| Formula | Symmetry | Method | Remark | Hole eff. mass (directional harmonic avg.) [mₑ] |
|---|---|---|---|---|
| monoclinic ordered Mg0.5Zn0.5SiO3 | Cm, #8 | DFT (PBEsol) | doubtful | 2.056 |
| cubic aluminium nitride | F-43m, #216 | DFT (PBE) | doubtful | 0.652 |